Relaxed structures from a DFT study of an As vacancy near the interface of Al2O3 on As-terminated In0.5Ga0.5As(001)

They can include metastable forms and reference structures, such as a clean host or a free molecule. Learned potentials proposed many of the starting structures, and made any amorphous part.

A periodic cell (Al58As55Ga24H4In24O81, charge +1), relaxed in r2SCAN:
246
Lattice="11.849 0 0 0 11.7451 0 -0.5169 -0.4714 31.2563" pbc="T T T"
As 0.921 0.706 0.224
As 4.138 4.689 0.22
As 7.966 2.059 0.272
As 8.114 7.721 0.261
As 10.629 4.793 0.405
H 5.246 5.706 0.446
As 0.651 6.462 0.509
As 3.459 9.318 0.638
As 9.597 9.677 0.65
In 5.786 8.693 1.548
In 11.793 2.72 1.561
Ga 2.637 11.431 1.603
Ga 8.518 -0.025 1.749
In 5.716 2.901 1.687
Ga 2.608 5.68 1.906
Ga 8.993 5.906 1.857
In 11.681 8.573 1.888
As 4.094 1.265 3.01
As 10.079 1.35 3.111
As 7.378 4.382 3.112
As 4.174 7.159 3.175
As 7.243 10.14 3.207
As 1.405 4.075 3.295
As 1.385 10.094 3.304
As 10.122 7.247 3.516
Ga 8.684 2.794 4.562
In 5.64 11.62 4.631
Ga 2.834 2.68 4.663
In 5.696 5.677 4.675
Ga 2.799 8.599 4.664
In 11.576 11.58 4.657
In 11.706 5.602 4.765
Ga 8.634 8.713 4.754
As 1.412 1.246 6.117
As 7.309 1.326 6.058
As 4.152 4.162 6.148
As 7.268 7.184 6.145
As 4.112 10.107 6.139
As 10.024 4.174 6.154
As 1.446 7.139 6.154
As 10.024 10.14 6.186
In 5.737 2.717 7.616
In 11.682 2.726 7.594
Ga 2.783 5.655 7.581
Ga 8.657 5.699 7.554
In 5.694 8.644 7.627
In 11.658 8.62 7.58
Ga 2.741 11.537 7.609
Ga 8.656 11.626 7.562
As 10.051 1.276 9.047
As 10.03 7.144 9.024
As 7.302 10.162 9.036
As 4.118 1.259 9.082
As 1.442 4.2 9.071
As 7.299 4.248 9.054
As 4.109 7.119 9.065
As 1.391 10.074 9.086
Ga 8.659 2.747 10.44
Ga 8.685 8.684 10.43
In 5.66 5.642 10.549
In 11.632 5.658 10.464
Ga 2.735 8.557 10.523
In 11.646 11.563 10.531
Ga 2.811 2.746 10.567
In 5.703 11.556 10.571
As 7.233 7.253 11.898
As 7.342 1.329 11.962
As 1.356 1.352 11.985
As 10.059 4.122 11.957
As 1.347 7.076 11.984
As 4.13 10 11.967
As 10.072 10.037 11.962
As 4.198 4.156 12.154
Ga 8.911 5.95 12.998
Ga 2.752 -0.2 13.284
Ga 8.754 -0.157 13.341
Ga 2.629 5.569 13.474
In -0.223 8.55 13.48
In -0.219 2.741 13.597
In 5.722 8.643 13.582
In 5.916 2.744 13.681
As 4.111 1.183 14.785
As 3.905 7.138 14.846
As 1.32 10.234 14.768
As 9.899 7.02 14.886
As 7.343 10.276 14.86
As 9.997 1.234 14.996
As 1.301 4.218 15.142
Ga 7.935 2.529 15.654
Ga 8.703 8.748 16.219
Ga 2.746 8.88 16.242
Ga 2.708 2.487 16.349
In 5.544 11.493 16.446
In 11.433 5.687 16.605
In -0.212 11.492 16.584
In 5.054 5.907 16.807
As 0.669 7.952 17.455
As 6.52 7.961 17.528
H 8.418 0.385 17.651
As 2.027 0.545 17.715
As 7.263 1.362 17.747
As 4.529 3.529 17.652
As 10.526 9.418 17.85
As 4.558 9.534 17.865
As 9.94 4.474 18.354
H 0.988 7.721 18.918
Al 3.053 3.977 19.433
O 9.656 -0.171 19.711
O 1.461 4.704 19.766
Al -0.148 3.834 19.895
O 6.932 5.952 19.858
Al 6.953 7.884 19.935
Al 1.578 1.093 20.028
O 0.029 2.032 19.959
Al 8.707 5.773 20.009
Al 7.478 1.808 20.203
O 6.975 9.674 20.153
O 4.581 0.355 20.308
O 8.792 7.562 20.427
Al 10.43 1.129 20.489
O 9.139 2.388 20.543
O 2.81 2.471 20.462
O 3.874 5.194 20.537
Al 8.393 10.718 20.479
O 6.075 2.81 20.72
Al 5.706 10.871 20.689
Al 4.49 1.948 20.818
Al 5.518 5.796 20.893
O 7.195 0.217 20.954
Al 2.175 5.872 21.045
O 5.485 7.567 21.101
O 1.178 -0.076 21.253
O 2.673 7.552 21.407
O 8.779 5.015 21.648
O 0.425 6.42 21.606
O 11.199 3.87 21.655
Al 9.877 8.301 21.683
O -0.264 8.934 21.827
O 9.173 9.939 21.864
Al 9.352 3.372 22.046
Al 4.17 8.363 22.027
O 4.79 10.075 22.046
O 10.535 0.814 22.275
O 6.254 5.168 22.422
Al 1.116 7.893 22.382
Al 0.697 10.448 22.352
O 4.378 2.704 22.508
Al 6.174 3.37 22.474
O 2.037 4.829 22.531
O 7.798 2.609 22.654
Al 0.22 5.04 22.659
Al 2.759 3.316 22.939
Al 7.948 5.949 22.951
O 9.328 7.212 23.006
O 1.982 9.439 23.019
Al 9.775 10.937 23.192
Al 11.44 1.928 23.341
O 1.283 2.49 23.375
Al 4.825 11.015 23.608
O 5.914 0.797 23.729
O 10.1 3.044 23.716
O 4.132 7.752 23.729
O 11.445 10.77 23.794
O 8.505 0.076 24.011
Al 7.499 1.527 24.021
O 1.256 7.351 24.092
O 3.566 0.55 24.155
O 7.121 7.129 24.221
O 6.114 3.188 24.323
O -0.372 5.208 24.347
O 8.321 4.902 24.42
O 6.175 10.07 24.396
Al 4.673 1.96 24.487
O 9.1 9.489 24.531
Al 8.846 7.771 24.635
Al 2.612 8.609 24.568
O 3.279 3.342 24.699
Al 5.432 7.227 24.795
Al 9.974 4.347 24.936
O 3.803 9.998 24.864
O -0.028 1.419 25.017
Al 7.766 10.497 24.976
Al 6.697 4.643 25.14
Al 1.516 2.388 25.281
O 5.151 5.526 25.3
Al 0.833 6.154 25.336
Al -0.118 -0.276 25.39
Al 3.047 -0.281 25.699
O 7.92 1.692 25.821
Al 3.646 4.667 25.873
O 1.375 10.754 25.925
O 2.483 5.918 25.958
O 9.605 6.996 25.963
Al 5.367 9.883 26.013
O 2.483 1.312 26.325
O 4.978 1.97 26.298
O 0.989 3.678 26.301
O 5.367 8.125 26.331
O 2.266 8.456 26.327
O 10.339 0.052 26.488
O 9.878 3.488 26.474
Al 9.56 1.691 26.606
O 7.159 10.287 26.612
Al 6.589 2.333 26.807
O 6.829 4.098 26.783
O 0.318 6.742 26.932
O 4.442 11.124 26.906
Al 10.598 7.579 27.267
O 11.172 9.272 27.276
Al 1.164 9.571 27.345
O 3.554 3.873 27.489
Al 2.172 7.003 27.494
Al 3.531 2.051 27.574
Al 1.125 3.665 28.03
Al 10.662 10.848 28.002
Al 5.238 7.636 28.06
Al 9.718 3.718 28.332
O 3.866 6.538 28.255
Al 7.735 10.028 28.274
O 9.413 1.938 28.382
Al 6.78 4.858 28.375
O 6.618 6.595 28.432
O 8.446 8.469 28.371
O 0.509 11.148 28.371
O 6.937 2.038 28.471
O 1.891 2.146 28.662
O -0.473 4.118 28.722
O 1.711 5.313 28.725
O 1.8 8.463 28.668
O 9.091 11.121 28.747
Al 4.786 11.227 28.673
O 8.489 4.926 28.776
O 4.733 9.169 28.806
O 4.491 1.348 28.929
O 10.365 6.772 28.854
Al 3.647 4.91 29.009
O 6.584 11.178 29.03
Al 8.464 6.865 29.105
Al 8.038 0.811 29.232
O 3.012 11.051 29.219
O 5.457 4.115 29.258
Al 1.584 0.465 29.372
Al -0.056 5.756 29.353
Al 3.085 9.285 29.599
Al 5.698 2.369 29.737
H 9.509 9.413 30.479

A periodic cell (Al58As55Ga24H4In24O81, charge +3), relaxed in r2SCAN:
246
Lattice="11.849 0 0 0 11.7451 0 -0.5169 -0.4714 31.2563" pbc="T T T"
As 0.891 0.723 0.214
As 4.135 4.727 0.23
As 7.963 2.076 0.27
As 8.102 7.753 0.251
As 10.631 4.851 0.41
H 5.245 5.746 0.435
As 0.658 6.509 0.509
As 3.445 9.352 0.645
As 9.584 9.71 0.636
In 11.787 2.76 1.534
In 5.782 8.735 1.525
Ga 2.625 11.475 1.582
Ga 8.51 0.012 1.737
In 5.705 2.942 1.667
Ga 2.605 5.729 1.904
Ga 8.985 5.958 1.85
In 11.675 8.624 1.864
As 4.078 1.317 2.988
As 10.069 1.402 3.094
As 7.363 4.431 3.086
As 4.167 7.213 3.166
As 7.229 10.185 3.191
As 1.393 4.118 3.278
As 1.374 10.144 3.285
As 10.113 7.309 3.501
Ga 8.663 2.854 4.522
In 5.625 -0.07 4.593
Ga 2.824 2.731 4.636
In 5.692 5.73 4.648
Ga 2.785 8.655 4.635
In 11.566 11.632 4.625
In 11.696 5.657 4.726
Ga 8.626 8.777 4.727
As 7.291 1.386 6.026
As 1.399 1.3 6.093
As 4.137 4.224 6.123
As 9.987 4.254 6.111
As 1.425 7.202 6.123
As 7.253 7.253 6.121
As 4.09 10.177 6.109
As 10.011 10.205 6.168
Ga 8.639 -0.045 7.518
In 11.628 2.781 7.504
Ga 2.767 5.724 7.528
Ga 8.651 5.791 7.52
In 11.645 8.682 7.544
In 5.721 2.777 7.572
In 5.675 8.722 7.576
Ga 2.725 11.598 7.578
As 10.033 1.343 9.015
As 1.359 4.277 8.97
As 7.296 4.313 9.008
As 4.08 7.209 9.015
As 10.005 7.245 9.025
As 7.29 10.235 9.002
As 4.103 1.328 9.059
As 1.369 10.142 9.064
Ga 2.687 2.813 10.422
Ga 8.684 2.856 10.384
In 11.61 5.731 10.416
In 5.682 5.76 10.442
Ga 8.67 8.8 10.429
In 5.712 -0.122 10.53
In 11.614 -0.12 10.491
Ga 2.722 8.639 10.482
As 1.336 1.4 11.946
As 4.016 4.334 11.916
As 1.298 7.179 11.938
As 7.23 7.33 11.871
As 4.133 10.073 11.941
As 7.399 1.429 11.964
As 10.068 4.184 11.953
As 10.022 10.197 12.008
Ga 8.9 6.013 12.952
In 5.413 2.557 13.116
Ga 2.703 -0.18 13.246
Ga 2.584 5.696 13.415
In 11.563 8.624 13.431
Ga 8.709 -0.03 13.476
In 5.73 8.719 13.544
In -0.171 2.822 13.568
As 1.32 10.225 14.738
As 4.044 1.206 14.794
As 3.93 7.192 14.797
As 9.857 7.078 14.863
As 7.361 10.307 14.897
As 10.131 1.35 15.134
As 1.365 4.273 15.092
Ga 2.796 8.921 16.194
Ga 8.723 8.79 16.269
In 5.597 -0.166 16.392
Ga 2.721 2.563 16.377
In 11.519 5.776 16.43
In -0.102 11.468 16.59
In 5.005 5.993 16.804
Ga 9.108 2.533 17.014
As 0.704 7.976 17.448
As 6.511 8.014 17.518
As 4.574 3.596 17.616
As 2.113 0.564 17.702
As 4.574 9.632 17.83
H 8.225 0.173 17.936
As 10.572 9.441 17.884
As 7.242 1.34 17.991
As 10.063 4.519 18.28
H 1.007 7.665 18.899
Al 3.086 3.948 19.419
O 1.478 4.665 19.739
O 9.693 -0.228 19.753
O 6.898 5.915 19.802
O 0.057 1.977 19.939
Al -0.075 3.754 19.911
Al 6.944 7.875 19.917
Al 1.614 1.037 20.016
Al 8.637 5.718 20.004
O 6.993 9.657 20.159
O 4.625 0.314 20.345
O 2.834 2.424 20.403
O 8.808 7.492 20.384
Al 10.484 1.06 20.535
Al 7.508 1.794 20.528
O 9.219 2.361 20.535
O 3.873 5.166 20.528
Al 8.417 10.681 20.524
O 6.027 2.8 20.747
Al 5.742 10.838 20.769
Al 4.476 1.9 20.86
Al 5.507 5.775 20.878
Al 2.184 5.842 21.037
O 7.233 0.144 21.104
O 5.494 7.545 21.084
O 1.172 -0.126 21.229
O 2.688 7.517 21.4
O 11.201 3.89 21.615
O 8.757 4.969 21.618
O 0.434 6.397 21.576
Al 9.897 8.237 21.664
O -0.256 8.895 21.821
O 9.185 9.86 21.881
Al 9.397 3.355 22.034
Al 4.177 8.326 22.042
O 4.797 10.03 22.074
O 10.562 0.776 22.303
O 6.251 5.153 22.402
Al 1.132 7.865 22.375
Al 0.694 10.415 22.358
O 7.771 2.518 22.528
O 4.339 2.681 22.531
Al 6.129 3.366 22.485
O 2.031 4.792 22.515
Al 0.225 5.033 22.656
Al 7.936 5.917 22.95
Al 2.738 3.302 23.004
O 9.32 7.166 22.988
O 1.986 9.406 23.018
Al 9.758 10.816 23.255
Al 11.426 1.871 23.398
O 1.259 2.466 23.409
Al 4.814 10.977 23.635
O 5.9 0.771 23.714
O 10.09 3.022 23.697
O 4.136 7.71 23.733
O 11.448 10.723 23.812
O 8.499 0.036 24.002
Al 7.491 1.489 23.997
O 1.261 7.303 24.075
O 3.56 0.514 24.169
O 7.121 7.093 24.217
O 6.152 3.15 24.3
O -0.373 5.177 24.336
O 8.317 4.852 24.392
O 6.173 10.049 24.417
Al 4.666 1.922 24.5
O 9.089 9.457 24.534
Al 8.842 7.732 24.628
Al 2.61 8.571 24.577
O 3.281 3.318 24.728
Al 5.432 7.19 24.807
Al 9.974 4.33 24.94
O 3.798 9.958 24.878
Al 7.758 10.478 25.005
O -0.05 1.381 25.065
Al 6.707 4.605 25.153
Al 1.497 2.354 25.323
O 5.16 5.483 25.297
Al 0.834 6.122 25.339
Al -0.127 -0.326 25.418
Al 3.044 -0.317 25.718
O 7.92 1.663 25.797
Al 3.652 4.643 25.9
O 9.608 6.943 25.941
O 1.376 10.721 25.936
O 2.484 5.888 25.957
Al 5.364 9.847 26.035
O 2.484 1.281 26.338
O 4.983 1.952 26.295
O 0.973 3.659 26.314
O 5.369 8.088 26.338
O 2.251 8.417 26.328
O 10.306 -0.003 26.486
O 9.873 3.456 26.465
Al 9.557 1.653 26.605
O 7.154 10.26 26.633
Al 6.597 2.293 26.807
O 6.838 4.059 26.788
O 0.308 6.709 26.924
O 4.446 11.101 26.912
Al 10.588 7.542 27.26
O 11.162 9.237 27.263
Al 1.153 9.534 27.351
O 3.55 3.845 27.505
Al 2.158 6.966 27.505
Al 3.524 2.026 27.592
Al 1.114 3.645 28.045
Al 10.644 10.804 28.009
Al 5.231 7.604 28.071
Al 9.713 3.689 28.326
O 3.86 6.506 28.253
Al 7.726 9.994 28.296
O 9.41 1.908 28.376
Al 6.778 4.827 28.383
O 6.614 6.564 28.439
O 8.45 8.436 28.351
O 0.489 11.116 28.37
O 6.936 1.991 28.466
O 1.883 2.123 28.665
O 11.365 4.09 28.734
O 1.698 5.294 28.728
O 1.789 8.43 28.671
Al 4.779 11.2 28.684
O 8.486 4.895 28.779
O 10.356 6.743 28.848
O 4.72 9.14 28.805
O 9.081 11.09 28.763
O 4.488 1.319 28.937
Al 3.642 4.887 29.022
Al 8.461 6.84 29.105
O 6.575 11.142 29.053
Al 8.037 0.78 29.243
O 2.993 11.027 29.203
O 5.455 4.079 29.262
Al 1.565 0.44 29.365
Al -0.074 5.731 29.368
Al 3.07 9.264 29.596
Al 5.703 2.337 29.733
H 9.496 9.441 30.467

A periodic cell (Al58As55Ga24H4In24O81, charge +3), relaxed in r2SCAN:
246
Lattice="11.849 0 0 0 11.7451 0 -0.5169 -0.4714 31.2563" pbc="T T T"
As 7.961 2.072 0.232
As 4.119 4.707 0.189
As 0.591 6.511 0.23
As 8.293 7.787 0.197
As 0.924 0.688 0.28
As 10.616 4.807 0.301
H 5.202 5.751 0.41
As 9.718 9.784 0.607
As 3.738 9.479 0.946
In 6.212 8.894 1.388
In 11.815 2.803 1.533
In 5.691 2.956 1.598
Ga 8.579 0.073 1.725
Ga 2.446 5.75 1.673
Ga 9.079 5.928 1.829
In 11.74 8.555 1.791
Ga 2.554 11.601 1.854
As 3.861 7.579 2.671
As 4.132 1.383 3.047
As 7.37 4.467 2.985
As 10.071 1.504 3.078
As 1.407 4.208 3.235
As 7.355 10.28 3.245
As 1.246 10.176 3.33
As 10.16 7.322 3.467
In 5.654 -0.044 4.646
Ga 2.841 2.839 4.625
Ga 8.662 2.916 4.555
In 5.847 5.837 4.594
Ga 2.711 8.747 4.635
In 11.522 0.029 4.676
Ga 8.738 8.828 4.743
In 11.71 5.685 4.756
As 7.307 1.44 6.034
As 4.164 4.4 6.015
As 1.436 1.39 6.076
As 10.016 4.272 6.13
As 1.448 7.238 6.121
As 7.3 7.359 6.111
As 4.098 10.187 6.094
As 10.054 10.268 6.198
In 5.733 2.893 7.546
Ga 8.659 5.795 7.542
Ga 2.746 -0.093 7.576
Ga 8.649 -0.006 7.566
In 11.681 2.827 7.591
Ga 2.795 5.794 7.571
In 11.688 8.736 7.581
In 5.68 8.761 7.628
As 4.126 1.401 9.007
As 10.056 1.373 9.035
As 1.455 4.312 9.029
As 7.297 4.359 9.03
As 10.033 7.256 8.985
As 7.293 10.275 9.017
As 4.123 7.221 9.059
As 1.413 10.194 9.067
Ga 8.656 2.843 10.43
In 11.636 5.76 10.438
Ga 8.682 8.787 10.412
In 5.694 -0.055 10.544
In 11.647 -0.091 10.532
Ga 2.812 2.846 10.546
Ga 2.743 8.664 10.517
In 5.661 5.732 10.56
As 10.069 4.217 11.921
As 7.243 7.351 11.873
As 4.14 10.108 11.938
As 10.074 10.118 11.947
As 1.361 1.446 11.963
As 7.34 1.427 11.951
As 1.35 7.172 11.958
As 4.2 4.228 12.14
Ga 8.924 6.045 12.98
Ga 2.746 -0.118 13.271
Ga 8.742 -0.084 13.331
Ga 2.621 5.644 13.455
In 11.618 8.619 13.479
In 11.623 2.824 13.584
In 5.718 8.726 13.565
In 5.914 2.817 13.703
As 4.102 1.247 14.781
As 3.911 7.199 14.817
As 1.324 10.299 14.75
As 9.902 7.079 14.888
As 7.337 10.341 14.852
As 9.996 1.301 14.977
As 1.297 4.29 15.127
Ga 7.938 2.583 15.673
Ga 8.692 8.804 16.216
Ga 2.741 8.926 16.228
Ga 2.693 2.549 16.343
In 5.519 -0.211 16.44
In -0.217 -0.201 16.568
In 11.42 5.722 16.624
In 5.041 5.948 16.79
As 0.666 7.996 17.436
As 6.521 7.984 17.526
H 8.396 0.402 17.626
As 2.02 0.594 17.701
As 7.248 1.385 17.738
As 4.506 3.576 17.654
As 10.525 9.468 17.837
As 4.559 9.56 17.858
As 9.936 4.458 18.352
H 1.004 7.795 18.899
Al 3.026 3.96 19.454
O 9.606 -0.202 19.711
O 1.432 4.678 19.804
Al -0.17 3.802 19.919
O 6.899 5.923 19.868
Al 6.921 7.846 19.945
Al 1.561 1.064 20.036
O 0.005 1.997 19.972
Al 8.679 5.739 20.009
Al 7.452 1.776 20.198
O 6.935 9.629 20.179
O 4.529 0.309 20.318
O 8.769 7.527 20.421
Al 10.398 1.095 20.473
O 9.115 2.357 20.543
O 2.789 2.451 20.491
Al 8.349 10.679 20.484
O 3.843 5.155 20.578
O 6.043 2.773 20.724
Al 5.658 10.825 20.69
Al 4.465 1.902 20.826
O 7.149 0.183 20.943
Al 5.488 5.755 20.91
Al 2.142 5.829 21.091
O 5.45 7.523 21.125
O 1.168 -0.124 21.25
O 2.627 7.505 21.462
O 8.749 4.966 21.645
O 11.182 3.817 21.689
O 0.389 6.364 21.681
Al 9.85 8.261 21.681
O -0.286 8.885 21.837
O 9.149 9.901 21.864
Al 9.328 3.33 22.051
Al 4.132 8.31 22.058
O 4.746 10.024 22.057
O 10.511 0.773 22.265
Al 0.691 10.394 22.343
O 6.228 5.117 22.442
Al 1.067 7.839 22.448
O 4.364 2.63 22.53
Al 6.151 3.318 22.479
O 2.023 4.784 22.578
O 7.774 2.558 22.656
Al 0.207 4.973 22.718
Al 2.741 3.256 22.927
Al 7.919 5.894 22.95
O 9.284 7.163 22.995
O 1.949 9.386 23.066
Al 9.779 10.936 23.145
Al 11.424 1.888 23.329
O 1.268 2.432 23.37
Al 4.796 10.949 23.615
O 5.899 0.723 23.735
O 10.074 2.988 23.728
O 4.088 7.701 23.771
O 11.426 10.719 23.782
O 8.487 0.005 23.993
Al 7.489 1.458 24.005
O 3.544 0.47 24.179
O 1.166 7.341 24.194
O 6.086 3.126 24.337
O 7.095 7.059 24.261
O 8.292 4.849 24.425
O -0.389 5.144 24.413
O 6.136 9.99 24.404
Al 4.653 1.887 24.474
Al 8.834 7.705 24.629
Al 2.568 8.559 24.616
O 9.08 9.416 24.576
O 3.253 3.26 24.705
Al 5.403 7.181 24.819
Al 9.937 4.292 24.944
O 3.778 9.93 24.91
Al 7.74 10.426 24.946
O -0.038 1.349 24.999
Al 6.654 4.601 25.127
Al 1.512 2.308 25.276
O 5.1 5.478 25.315
Al -0.121 -0.346 25.375
Al 0.735 6.141 25.442
Al 3.017 -0.361 25.726
O 7.938 1.633 25.796
Al 3.59 4.601 25.861
O 9.674 6.936 25.92
O 2.409 5.844 25.997
Al 5.341 9.833 26.029
O 1.348 10.658 25.958
O 2.461 1.223 26.347
O 4.978 1.83 26.288
O 0.993 3.557 26.342
O 5.356 8.079 26.375
O 2.244 8.367 26.401
O 10.383 0.016 26.523
O 9.856 3.437 26.484
Al 9.571 1.643 26.593
O 7.133 10.275 26.602
Al 6.588 2.26 26.752
O 6.793 4.031 26.768
O 4.365 10.98 27.01
O 0.268 6.639 27.163
Al 10.354 7.676 27.339
O 11.184 9.245 27.345
Al 1.169 9.488 27.409
O 3.597 3.768 27.461
Al 2.219 6.912 27.536
Al 3.555 1.95 27.555
Al 10.724 10.847 28.035
Al 1.129 3.533 28.063
Al 5.235 7.559 28.084
O 8.555 8.38 28.17
Al 7.782 9.961 28.215
Al 9.715 3.66 28.332
O 3.892 6.44 28.262
O 6.931 1.912 28.412
O 9.423 1.873 28.388
Al 6.762 4.78 28.356
O 6.632 6.537 28.451
O 0.586 11.067 28.452
O 1.929 2.045 28.715
O -0.472 4.086 28.675
O 1.775 5.182 28.696
O 9.117 11.051 28.745
O 8.459 4.844 28.769
O 10.256 6.713 28.841
O 1.83 8.364 28.767
Al 4.794 11.108 28.754
O 4.487 1.234 28.94
Al 3.649 4.794 28.974
Al -0.028 5.816 28.951
Al 8.436 6.786 29.048
O 4.732 9.02 28.957
O 6.608 11.034 29.063
Al 8.061 0.745 29.205
O 5.463 4.016 29.255
Al 1.655 0.382 29.461
O 3.076 10.912 29.488
Al 5.718 2.269 29.68
Al 3.101 9.125 29.723
H 9.608 9.509 30.431

A periodic cell (Al58As55Ga24H4In24O81, charge +2, net moment 1 μB), relaxed in r2SCAN:
246
Lattice="11.849 0 0 0 11.7451 0 -0.5169 -0.4714 31.2563" pbc="T T T"
As 0.916 0.717 0.234
As 4.126 4.679 0.203
As 7.956 2.058 0.253
As 8.146 7.701 0.267
As 10.631 4.816 0.392
H 5.214 5.72 0.418
As 0.648 6.485 0.459
As 9.593 9.687 0.634
As 3.987 9.913 0.658
In 11.785 2.753 1.557
Ga 8.528 -0.005 1.737
In 5.738 2.943 1.666
In 5.97 8.6 1.689
Ga 2.604 11.643 1.744
Ga 2.571 5.659 1.856
Ga 9.026 5.915 1.878
In 11.669 8.579 1.866
As 4.14 1.363 3.08
As 10.081 1.38 3.097
As 7.393 4.413 3.102
As 4.11 7.205 3.101
As 1.399 4.099 3.301
As 1.404 10.096 3.264
As 7.311 10.187 3.269
As 10.144 7.276 3.528
Ga 8.695 2.825 4.57
In 5.712 5.747 4.629
In 11.6 11.619 4.633
Ga 2.847 2.757 4.704
Ga 2.81 8.648 4.677
In 5.659 11.647 4.667
In 11.719 5.633 4.783
Ga 8.688 8.754 4.799
As 1.429 1.278 6.108
As 7.329 1.365 6.066
As 4.179 4.248 6.139
As 7.278 7.224 6.134
As 4.126 10.133 6.148
As 10.035 4.199 6.155
As 1.466 7.175 6.152
As 10.079 10.187 6.2
Ga 8.682 -0.083 7.57
In 11.694 2.748 7.6
In 5.752 2.77 7.612
Ga 2.802 5.705 7.598
Ga 8.661 5.724 7.553
In 5.712 8.671 7.643
In 11.689 8.653 7.602
Ga 2.75 11.571 7.617
As 10.04 7.171 9.013
As 7.321 10.197 9.031
As 4.133 1.3 9.068
As 10.067 1.307 9.057
As 1.457 4.231 9.061
As 7.312 4.282 9.059
As 4.127 7.154 9.079
As 1.413 10.11 9.099
Ga 8.699 8.713 10.429
In 11.657 -0.155 10.546
Ga 8.67 2.776 10.45
In 11.642 5.684 10.461
Ga 2.753 8.59 10.539
In 5.717 -0.153 10.568
Ga 2.823 2.776 10.569
In 5.672 5.668 10.566
As 7.249 7.284 11.894
As 1.369 1.381 11.986
As 7.352 1.358 11.966
As 10.073 4.15 11.955
As 1.357 7.101 11.98
As 4.151 10.032 11.969
As 10.083 10.059 11.965
As 4.209 4.175 12.156
Ga 8.928 5.981 12.999
Ga 2.763 -0.176 13.286
Ga 8.76 -0.138 13.345
Ga 2.635 5.587 13.473
In -0.214 8.569 13.486
In -0.212 2.762 13.602
In 5.735 8.663 13.588
In 5.926 2.765 13.697
As 4.116 1.202 14.789
As 3.917 7.149 14.84
As 1.332 10.251 14.766
As 9.912 7.04 14.891
As 7.352 10.293 14.865
As 10.005 1.251 14.997
As 1.308 4.238 15.143
Ga 7.948 2.55 15.668
Ga 8.711 8.764 16.226
Ga 2.752 8.886 16.239
In 5.541 -0.245 16.445
Ga 2.708 2.502 16.352
In -0.204 -0.243 16.584
In 11.434 5.693 16.613
In 5.054 5.909 16.809
As 0.679 7.958 17.452
As 6.526 7.962 17.524
H 8.414 0.387 17.645
As 2.032 0.559 17.719
As 7.259 1.363 17.741
As 4.521 3.533 17.665
As 10.539 9.427 17.854
As 4.564 9.536 17.863
As 9.926 4.459 18.336
H 1.009 7.741 18.915
Al 3.031 3.963 19.442
O 9.626 -0.198 19.706
O 1.437 4.686 19.768
Al -0.169 3.809 19.885
O 6.908 5.934 19.855
Al 6.933 7.864 19.935
Al 1.563 1.075 20.037
O 0.009 2.006 19.958
Al 8.685 5.753 19.997
Al 7.458 1.788 20.194
O 6.95 9.65 20.16
O 4.549 0.336 20.301
O 8.775 7.539 20.421
Al 10.407 1.102 20.479
O 9.121 2.364 20.533
O 2.787 2.466 20.5
O 3.849 5.175 20.549
Al 8.364 10.696 20.482
O 6.056 2.793 20.714
Al 5.674 10.847 20.678
Al 4.475 1.927 20.815
O 7.164 0.198 20.945
Al 5.496 5.776 20.893
Al 2.149 5.854 21.051
O 5.462 7.545 21.103
O 1.168 -0.101 21.256
O 2.646 7.531 21.421
O 11.174 3.849 21.643
O 8.757 4.99 21.635
O 0.401 6.401 21.618
Al 9.86 8.278 21.676
O -0.283 8.913 21.838
O 9.152 9.914 21.862
Al 9.333 3.349 22.032
Al 4.147 8.339 22.031
O 4.76 10.053 22.042
O 10.514 0.782 22.266
O 6.236 5.145 22.422
Al 1.092 7.868 22.404
Al 0.684 10.424 22.353
O 4.37 2.667 22.513
Al 6.16 3.348 22.468
O 2.008 4.796 22.531
O 7.781 2.583 22.645
Al 0.194 5.011 22.654
Al 2.732 3.271 22.896
Al 7.932 5.925 22.938
O 9.309 7.187 22.999
O 1.956 9.413 23.042
Al 9.762 10.913 23.183
Al 11.416 1.892 23.335
O 1.261 2.444 23.361
Al 4.803 10.986 23.603
O 5.897 0.764 23.731
O 10.08 3.013 23.702
O 4.108 7.729 23.736
O 11.431 10.757 23.795
O 8.488 0.045 24.002
Al 7.484 1.495 24.005
O 1.233 7.324 24.12
O 3.546 0.519 24.151
O 7.104 7.099 24.221
O 6.097 3.163 24.32
O -0.393 5.178 24.344
O 8.306 4.877 24.407
O 6.151 10.035 24.39
Al 4.652 1.936 24.465
O 9.083 9.461 24.535
Al 8.827 7.744 24.627
Al 2.589 8.579 24.587
O 3.248 3.313 24.678
Al 5.415 7.204 24.789
Al 9.952 4.317 24.916
O 3.779 9.969 24.875
O -0.059 1.409 25.027
Al 7.745 10.467 24.965
Al 6.68 4.626 25.121
Al 1.501 2.374 25.26
O 5.132 5.502 25.293
Al 0.819 6.098 25.345
Al -0.132 -0.292 25.388
Al 3.024 -0.305 25.695
O 7.911 1.668 25.804
Al 3.628 4.637 25.847
O 1.352 10.732 25.946
O 2.479 5.901 25.963
O 9.584 6.972 25.96
Al 5.345 9.86 26.007
O 2.457 1.292 26.314
O 4.957 1.944 26.285
O 0.981 3.676 26.279
O 5.353 8.101 26.33
O 2.249 8.436 26.365
O 10.322 0.019 26.485
O 9.866 3.463 26.459
Al 9.553 1.665 26.582
O 7.134 10.276 26.606
Al 6.574 2.312 26.773
O 6.816 4.076 26.766
O 4.421 11.101 26.907
O 0.305 6.695 26.954
Al 10.588 7.55 27.249
O 11.158 9.239 27.288
Al 1.143 9.55 27.365
O 3.54 3.847 27.472
Al 2.165 6.965 27.5
Al 3.518 2.028 27.55
Al 1.11 3.643 28.011
Al 5.232 7.604 28.05
Al 10.634 10.818 27.994
Al 9.703 3.696 28.301
O 3.855 6.517 28.269
Al 7.702 10.017 28.268
O 9.398 1.916 28.365
O 6.915 2.014 28.443
Al 6.767 4.821 28.36
O 6.606 6.559 28.43
O 8.395 8.456 28.384
O 0.474 11.119 28.397
O 1.868 2.125 28.649
O 11.359 4.102 28.701
O 1.704 5.285 28.713
O 1.777 8.424 28.718
O 9.066 11.102 28.744
Al 4.768 11.22 28.664
O 8.474 4.895 28.77
O 10.33 6.756 28.836
O 4.715 9.129 28.809
O 4.462 1.327 28.924
Al 3.639 4.876 28.989
O 6.557 11.165 29.031
Al 8.439 6.839 29.071
Al 8.027 0.802 29.206
O 5.439 4.086 29.247
O 2.98 11.022 29.198
Al -0.072 5.749 29.295
Al 1.561 0.453 29.359
Al 3.077 9.261 29.569
Al 5.686 2.341 29.71
H 9.485 9.405 30.457
